First-principles data

At the HSE06+D3(BJ) level, PdNb2S6 (space group C2/m) (ε = +2% along [010], all other strain components zero) (remark: doubtful) shows a calculated smallest direct gap of 0.735 eV. According to GLLB-SC, ordered Mg0.6Zn0.3Hg0.1S0.2Te0.8 (space group Cm) (+2% equibiaxial strain in (100)) has a calculated smallest direct gap of 1.801 eV. At the GW (G₀W₀@HSE06) level, ordered Ti0.75Zr0.25O2 (space group P-42m) shows a calculated smallest direct gap of 4.387 eV. At the PBE0 level, AuCd2AlTe4 (space group I-42m) shows a calculated smallest direct gap of 1.868 eV. At the r²SCAN+rVV10 level, RuO4 (space group C2/c) (+1% equibiaxial strain in (001)) shows a calculated smallest direct gap of 2.654 eV. At the evGW0@r²SCAN level, CS2 (space group P42/mnm) shows a calculated smallest direct gap of 5.887 eV. At the HSE06+D3(BJ) level, SbS2 (space group C2/m) (initialized in the C2/m phase) shows a calculated smallest direct gap of 2.093 eV. According to HSE06 hybrid DFT, ordered Sr0.5Ca0.5O (space group R-3m) (-2% equibiaxial strain in (0001)) has a calculated smallest direct gap of 5.149 eV, a hole conductivity effective mass (directional harmonic mean) of 0.882 m_0, an E_strain of 8.621 meV per atom and an average in-plane stress (tensile positive) of -4.505 GPa.